Simulation summary

Compound & Space group & System & Method & Remark & Surface energy γ [J/m²] & expt. \\
\hline
Re$_2$TcO$_6$ & P$\bar{3}$1m & (11$\bar{2}$0) surface & DFT (r2SCAN) & - & 1.89 & - \\
AgAsS & Pnma & (100) surface & r2SCAN+rVV10 & - & 0.43 & - \\
MgZn$_7$Co$_{16}$S$_{32}$ & P$\bar{4}$3m & (110) surface, no spin & DFT (r2SCAN) & may be polar & 1.08 & - \\
Mn$_3$MoO$_6$ & R3 & (0001) surface & r2SCAN+U & - & 0.87 & - \\
Mo$_2$MnB$_2$ & P4/mbm & (301) surface & r2SCAN+rVV10 & - & 3.60 & - \\
YScO2 & R-3m & (10-14) surface & DFT (r2SCAN) & - & 1.02 & - \\
Ni2Pd16B3 & C2/m & (010) surface & DFT (r2SCAN) & - & 1.67 & - \\
BiGa2OF7 & Imm2 & (101) surface & DFT (r2SCAN) & - & 0.47 & - \\
strontium fluoride & Amm2 & (071) surface & DFT (r2SCAN) & - & 0.69 & SrF2 (fluorite, Fm-3m): surface energy 0.26 J/m² (controlled cleavage) \\
La$_2$MoO$_6$ & P$\bar{1}$ & (110) surface & DFT (r2SCAN) & perhaps lowered by a distortion & 0.42 & - \\
Fe2P-type barium chloride & - & (21$\bar{3}$0) surface & r2SCAN+rVV10 & - & 0.47 & - \\
NaSrNbVO6 & Fdd2 & (210) surface & DFT-PBEsol & - & 0.92 & - \\
ice VIII (H2O) & I41/amd & (110) surface & DFT (r2SCAN) & - & 0.33 & H2O (ice, P63/mmc): mean surface energy 0.109 J/m² (ice/air interface) \\
RbK2P & Fm-3m & (100) surface & DFT (r2SCAN) & - & 0.28 & - \\
Nb2Mn3Be & R-3m & (11-26) surface, no spin & DFT-PBEsol & - & 3.33 & - \\
Zr$_3$O & P6$_3$22 & (21$\bar{3}$1) surface & DFT (r2SCAN) & - & 1.92 & - \\
Ca$_6$CoPd$_8$Si$_3$ & C2/m & (33$\bar{1}$) surface, no spin & DFT-PBEsol & - & 1.23 & - \\
MgThN$_2$ & R$\bar{3}$m & (10$\bar{1}$4) surface & DFT (r2SCAN) & - & 0.67 & - \\
Sc2TiMn3Si3 & Amm2 & (122) surface & DFT (r2SCAN) & - & 1.78 & - \\
Ti$_5$B$_4$S$_3$ & P$\bar{6}$m2 & (10$\bar{1}$5) surface & DFT-PBEsol & - & 2.22 & - \\
KNaMoO$_4$ & P3m1 & (10$\bar{1}$1) surface & DFT (r2SCAN) & perhaps lowered by a distortion & 0.31 & - \\
Ti3CrCo4Si4 & Pm & (112) surface & DFT-PBEsol & - & 2.57 & - \\
LaScCo$_2$C$_2$ & P2$_1$ & (100) surface, no spin & DFT-PBEsol & - & 0.97 & - \\
β-B2O3 & Cmc21 & (110) surface & r2SCAN+rVV10 & - & 0.84 & B2O3 (phase not stated): mean surface energy 0.096 J/m² (solid) \\
SrPb(SeO$_4$)$_2$ & I$\bar{4}$ & (001) surface & DFT (r2SCAN) & - & 0.41 & - \\
MnB & Cmcm & (111) surface & DFT (r2SCAN) & - & 2.39 & - \\
MoAl5 & P6322 & (10-10) surface & DFT (r2SCAN) & - & 1.70 & - \\
CdZr$_2$O$_2$ & I4/mmm & (103) surface & DFT (r2SCAN) & - & 1.27 & - \\
Al$_3$BC$_3$ & P6$_3$/mmc & (21$\bar{3}$0) surface & DFT (r2SCAN) & - & 1.94 & - \\
Cr$_2$IrO$_6$ & P4$_2$/mnm & (110) surface & DFT (r2SCAN) & - & 1.34 & - \\
Mn$_2$Co$_3$Al & Cmmm & (031) surface & DFT (r2SCAN) & - & 2.21 & - \\
TiMnSi & Pnma & (112) surface & DFT (r2SCAN) & - & 2.04 & - \\